DFT results

With hybrid DFT (HSE06), we obtain for HfZr₂B₂ (C2/m, no. 12) a density of states within about 0.4 eV of the Fermi level of 0.398 states/eV per atom and a highest zone-centre vibration of the computed cell of 584.6 cm⁻¹. Calculations on YScO3 (P21/m) with DFT (r2SCAN) yield a density of 4.580 g/cm³, a mean distance to the nearest neighbour of 2.080 Å, a lattice constant a of 5.882 Å, a lattice constant b of 3.816 Å, a lattice constant c of 5.946 Å and a β of the conventional cell of 98.81 °. Experiment gives YScO3 (perovskite, Pnma) a density of 4.931 g/cm³ (from unit-cell volume). Calculations on HgCd₂S₂Se (I-4m2, no. 119) with DFT (LDA) yield a bulk modulus of 65 GPa. Calculations on Ni₂AuZn₃ (P4/mmm, no. 123) (on the lattice of Ni2AuCu3) with DFT-PBEsol yield a lowest optical phonon at the zone centre (negative if imaginary) of 94.83 cm⁻¹.